Simulation summary

Mg2CdO3 (Cc, monoclinic) / r²SCAN / G: 37.9 GPa / Young's modulus: 103 GPa / Poisson coefficient: 0.35 / D_calc: 4.40 g cm⁻³ / bulk modulus of elasticity: 118 GPa / universal anisotropy index A^U: 2.3
CaPd7Ge2 (I4/mmm) / r²SCAN / G: 40.0 GPa / Young's modulus: 109 GPa / Poisson coefficient: 0.36 / D_calc: 9.26 g cm⁻³ / bulk modulus of elasticity: 132 GPa / universal anisotropy index A^U: 0.52
Ba2LaFeO5 (P2_1/c, monoclinic) / r2SCAN+U / G: 33.3 GPa / Young's modulus: 86.3 GPa / Poisson coefficient: 0.30 / D_calc: 5.77 g cm⁻³ / bulk modulus of elasticity: 69.1 GPa / universal anisotropy index A^U: 0.23
LaTi2Pt2 (I4/mmm, tetragonal) / r²SCAN / G: 39.2 GPa / Young's modulus: 107 GPa / Poisson coefficient: 0.36 / D_calc: 10 g cm⁻³ / bulk modulus of elasticity: 127 GPa / universal anisotropy index A^U: 0.25
BaZnOTe (P63mc) / r2SCAN+rVV10 / G: 24.7 GPa / Young's modulus: 63.6 GPa / Poisson coefficient: 0.29 / D_calc: 5.65 g cm⁻³ / bulk modulus of elasticity: 49.7 GPa / universal anisotropy index A^U: 0.10
La3Ga5HfO14 (P321, trigonal) / r²SCAN / G: 48.7 GPa / Young's modulus: 131 GPa / Poisson coefficient: 0.34 / D_calc: 6.30 g cm⁻³ / bulk modulus of elasticity: 134 GPa / universal anisotropy index A^U: 0.31
MnRh6Zn5 (Cmmm, orthorhombic) / r²SCAN / G: 84.4 GPa / Young's modulus: 221 GPa / Poisson coefficient: 0.31 / D_calc: 10.4 g cm⁻³ / bulk modulus of elasticity: 192 GPa / universal anisotropy index A^U: 0.82
MnHf4(PO4)6 (R-3, rhombohedral) / r2SCAN+U / G: 50.0 GPa / Young's modulus: 129 GPa / Poisson coefficient: 0.29 / D_calc: 4.52 g cm⁻³ / bulk modulus of elasticity: 100 GPa / universal anisotropy index A^U: 0.30